First-principles data

SrCa4Bi2O2 (Pmm2) was studied in r2SCAN meta-GGA, where its hole conductivity effective mass (directional harmonic mean) equals 0.218 mₑ, its VRH shear modulus G equals 32.84 GPa, its Hill-averaged Young's modulus equals 81.63 GPa, its mixing energy relative to Sr5Bi2O2 and Ca5Bi2O2 in the P4/mmm structure equals 10.64 meV atom⁻¹, its isotropic Poisson ratio (VRH) equals 0.243 and its longitudinal acoustic velocity (polycrystalline average) equals 4.352 km s⁻¹.

Within r2SCAN+D3(BJ), Sb6S4Se2Te3 (Cm) (remark: doubtful) is found to have a hole conductivity effective mass (directional harmonic mean) of 0.332 mₑ.

Within OFR2, Sb6SSe3Te5 (Cm) (remark: doubtful: the gap is so narrow that the bands may be inverted) is found to have a hole conductivity effective mass (directional harmonic mean) of 0.276 mₑ.

An ultrathin sheet of CdMn2Br6 (P-31m) (2 monolayers) was studied in r2SCAN+rVV10 (remark: doubtful), where its hole conductivity effective mass (directional harmonic mean) equals 0.994 mₑ.

Pb2Sn2S3Se (P4mm) was studied in DFT-LDA (remark: doubtful: the gap is so narrow that the bands may be inverted), where its hole conductivity effective mass (directional harmonic mean) equals 0.167 mₑ.

An ultrathin sheet of GeSbTe (Pnna) (layer count 1) was studied in r2SCAN+D3(BJ), where its hole conductivity effective mass (directional harmonic mean) equals 0.661 mₑ.

Within TASK, KCaAs (P4/nmm) (remark: doubtful) is found to have a hole conductivity effective mass (directional harmonic mean) of 3.307 mₑ.

Within BEEF-vdW, LiZrPtGa (F-43m) (remark: doubtful) is found to have a hole conductivity effective mass (directional harmonic mean) of 0.777 mₑ.

Within r2SCAN meta-GGA, K2ThAu2Te4 (C2/m) is found to have a hole conductivity effective mass (directional harmonic mean) of 0.497 mₑ.

Ta3TeI7 (P63mc) was studied in MGGAC, where its hole conductivity effective mass (directional harmonic mean) equals 4.451 mₑ.

Hg3Mg6Se4S2Te3 (Cm) was studied in AK13, where its hole conductivity effective mass (directional harmonic mean) equals 0.402 mₑ.

Within MS2, HfP2O6ClF (P3m1) (remark: doubtful) is found to have a hole conductivity effective mass (directional harmonic mean) of 2.477 mₑ.

Ca4Sn2S3O5 (Pm) was studied in GGA-PBEsol (remark: doubtful), where its hole conductivity effective mass (directional harmonic mean) equals 0.778 mₑ.

Within GGA-PBEsol, Sr3CoC3PN2 (Pm) is found to have a hole conductivity effective mass (directional harmonic mean) of 2.298 mₑ.

Within GGA-PBEsol, In4AlP4Sb (Imm2) (remark: doubtful: the gap is so narrow that the bands may be inverted) is found to have a hole conductivity effective mass (directional harmonic mean) of 0.107 mₑ.

Within HSE06 hybrid DFT, Ge4Sn2SeTe5 (Cm) (remark: doubtful: the cells may differ in a second way, such as a distortion that only some of them made, so their differences needn't come from the stated change) is found to have a hole conductivity effective mass (directional harmonic mean) of 0.512 mₑ.

Within r2SCAN meta-GGA, In2Ga2Al2AsSb5 (P1) is found to have a hole conductivity effective mass (directional harmonic mean) of 0.109 mₑ and a mixing energy relative to Ga4Al2AsSb5 and In4Al2AsSb5 in the C2 structure of 9.569 meV atom⁻¹.

Within PBEsol+D3, K4AgCl5 (I4) (remark: doubtful) is found to have a hole conductivity effective mass (directional harmonic mean) of 2.181 mₑ.

TaNb3N4O4 (Cm) was studied in GGA-PBEsol (remark: doubtful), where its hole conductivity effective mass (directional harmonic mean) equals 1.230 mₑ.

Sn5CdTe3Se3 (P1) was studied in BEEF-vdW, where its hole conductivity effective mass (directional harmonic mean) equals 0.189 mₑ.

Ca3MgNb2N6 (P1) was studied in MS1 (remark: doubtful: this method may have relaxed the cell to another structure than the given one), where its hole conductivity effective mass (directional harmonic mean) equals 1.032 mₑ.

Within r2SCAN meta-GGA, CsRbCdPb (Ama2) is found to have a hole conductivity effective mass (directional harmonic mean) of 1.347 mₑ and a mixing energy relative to Cs2CdPb and Rb2CdPb in the Cmcm structure of 3.623 meV atom⁻¹.

Sc2Ga3AlN6 (Cmmm) was studied in TM, where its hole conductivity effective mass (directional harmonic mean) equals 0.372 mₑ.

Within r2SCAN meta-GGA, BaPbCl4 (P4/mmm) is found to have a hole conductivity effective mass (directional harmonic mean) of 1.506 mₑ.